Simulation summary

[r²SCAN+U] beta-BaV2(P2O7)2, (010) facet, terminated by a half-occupied layer of Ba, with O beneath: tensile surface stress averaged over directions = 0.1 N/m
[DFT-r2SCAN] Rb2U2O7 (P21/c), (010) surface, ending in 2 O over RbUO: tensile surface stress averaged over directions = 0.0 N/m